{"formula": "MgZnSi2N4", "sg": "Pc", "xc": "PBEsol", "density ρ [g cm⁻³]": 4.005, "mean nearest-neighbour (NN) spacing [Å]": 1.821, "lattice parameter along the a axis [Å]": 5.015, "b-axis lattice constant [Å]": 5.256, "length of lattice vector c [Å]": 8.085, "conventional unit-cell parameter β [deg]": 128.2}
{"formula": "SiGe", "sg": "I-4m2", "case": "carbon substitutional on germanium (C_Ge) (next to 2 Ge and 2 Si), under -0.8% of biaxial strain in the (001) plane, 1 in 15", "xc": "optB88-vdW", "remark": "doubtful: it includes the strain energy of another functional's geometry", "substitution energy [eV]": 1.22}
{"formula": "covellite copper(II) sulfide", "case": "neutral sulfur vacancy (V_S) (5-fold site), 36-atom cell", "xc": "PBE", "average outward movement of the atoms coordinating the defect site [Å]": -0.454, "largest displacement magnitude among host-lattice atoms [Å]": 0.596}
{"formula": "Si2GeSn(11-20) slab", "sg": "P3m1", "case": "6.1 Å film, hydrogen-capped", "xc": "r2SCAN", "valence band maximum below the vacuum level [eV]": 5.24}
{"formula": "Sc4GaN5", "sg": "R-3m", "case": "neutral scandium vacancy (V_Sc) (site 2 of 2), 40-atom cell", "xc": "PBE", "remark": "doubtful: the moment doesn't fit the electron count, so bands are partly filled on this k-mesh", "total magnetization of the cell [Bohr magnetons]": 1.156, "largest single-site spin moment (m_max) [Bohr magnetons]": 0.212}
{"formula": "GaInSb2", "sg": "P3m1", "case": "(11-20) surface, 4.4 Å film", "xc": "LDA", "surface energy σ [J/m^2]": 0.46}
{"formula": "Si2CGe", "sg": "Pmm2", "case": "neutral antisite carbon on the silicon sublattice (C_Si) (next to 2 Ge and 2 Si), 32-atom cell", "xc": "PBE", "density of electronic states g(E) within roughly 0.4 eV on either side of the Fermi level [states/eV per atom]": 0.108}
{"formula": "YScIn2N4", "sg": "Pmm2", "xc": "LDA", "effective mass of electrons [m_0]": 0.25}